Computed values

BLYP gives Hf₄MnZr₃ (Pmm2) (shear strain of +1.12% between the [001] and [010] directions) a N(E) within ~0.2 eV of EF of 1.004 states/eV per atom, a DOS spin polarization near EF of 6.86 % and a maximum local spin moment of 3.289 μ_B.